Simulation summary

According to DFT-r2SCAN, Cd3Hg2S3Se2 [R3m] has a hole eff. mass (directional harmonic avg.) of 0.124 m_0.
At the TM level, LiAlI4 (lithium aluminum iodide) [I-4, No. 82] shows a volume per atom of 38 Å³/atom.